DFT results

## near-interfacial V_Ge center in an Al₂O₃-on-Ge(001) stack, Ge region, 4.7 Å from its upper (001) boundary with Al₂O₃ (interface no. 1), 4 Ge in the site's first coordination shell
HISS results
remark: one site in one model; not converged with the cell's size; the same calculation in HSE06 missed its lab check
transition level above valence band of Ge (0/-2): 0.12 eV
transition level above valence band of Ge (-2/-3): 0.71 eV

## oxygen vacancy (V_O) in the vicinity of the HfO₂/Ge(001) interface, 0.4 Å into the amorphous HfO2 from interface 1, the upper (001) face of Ge against HfO2, at a site bonded to 2 Ge + 1 Hf
HSE06 hybrid DFT results
remark: one site in one model; a metastable level; includes a wider rearrangement of the stack; this method missed its lab check
transition level above valence band of Ge (-1/-2): 0.57 eV
transition level below conduction band of Ge (-1/-2): 0.09 eV
transition level above valence band of amorphous HfO2 (-1/-2): 2.47 eV
transition level below conduction band of amorphous HfO2 (-1/-2): 3.09 eV

## interstitial H near the interface of GeO2 on Ge(111), 6.2 Å into the Ge from interface 1, bonded to 2 Ge at charge +1, bonded to 1 Ge at charge -1
r2SCAN meta-GGA results
remark: one site in one model; one charge is only metastable; the same calculation in HSE06 missed its lab check
transition level above valence band of Ge (+1/0): 0.27 eV